Simulation summary

hydroxylated monoclinic HfO<sub>2</sub>(-111) surface (2.3 terminal OH/nm², 2.3 bridging OH/nm²), C atom (bonded to O and Ru; one of 3 alike) of intact adsorbed tricarbonyl(1,3-cyclohexadiene)ruthenium, adsorbate coverage of 0.76 per nm²; r2SCAN on r2SCAN+rVV10 geometries (remark: less sure, as electrons probably drifted into a level that the hole pulls down); Bader charge of C with the core hole (hole charge included) 0.44 e; Bader electrons gained by the adsorbate upon core-hole creation (overestimates the charge transfer) 0.13
(111) surface of iridium with 25% of its fcc hollows occupied by oxygen in a 2×2 superstructure, C atom (bonded to 3 H and Si; one of 3 alike) of intact adsorbed SiMe3Cl, adsorbate coverage of 0.98 per nm²; r2SCAN on r2SCAN+rVV10 geometries (remark: at best metastable, as a reacted form is lower; the hole is probably overscreened in this small cell); Bader charge of C with the core hole (hole charge included) -1.42 e; Bader electrons gained by the adsorbate upon core-hole creation (overestimates the charge transfer) 0.25